Formula; Case; Functional; Remark; Result
free-standing (100) film of 6 cation layers cut from body-centred tetragonal (P42/mnm) GaN; indexed on a 5.5 × 5.5 × 3.2 Å cell, 2×1 cell, with 2 HF taken up on each face per 35 Å² cell; PBEsol on r2SCAN+rVV10 geometries; "not checked against measurements; sensitive to the arrangement of H"; magnitude of the difference between its faces' vacuum levels 0.00 eV
tetragonal P42/nmc HfO2 with Al substituting 6.25% of the cation sites and charge-compensating vacancies on 1.56% of the O sites; clamped to the polar phase's (001) plane at +2% biaxial strain, in its own lowest orientation, one quasi-random Hf30Al2O63 cell; r2SCAN+rVV10; the tetragonal cell is distorted, and is tetragonal only on average; "mean Bader charge of Al 2.58 e; mean Bader charge of Hf 2.73 e; mean Bader charge of O -1.38 e"
amorphous indium gallium zinc oxide with an atomic ratio of In:Ga:Zn = 2:1:1; O atom (neighbours In at 2.15 Å (which has 6 O), In at 2.19 Å (6 O), In at 2.25 Å (6 O), In at 2.27 Å (6 O)), defect-free, quenched sample 3, 1 eV broadening, energy scale calibrated to ZnO's measured peak; r2SCAN with a full core hole; "not checked against measurements; a learned potential made the glass"; "peak cross-section of the O K-edge absorption (1st of 3 peaks) 1.16 Mb; peak cross-section of the O K-edge absorption (2nd of 3 peaks) 0.79 Mb; peak cross-section of the O K-edge absorption (3rd of 3 peaks) 0.36 Mb"
Ga on Ti's site in amorphous Ti42C17N41; mean over sites; DFT-r2SCAN; "not checked against measurements; a learned potential made the glass"; substitution energy (against bulk Ga and bulk Ti) 3.81 eV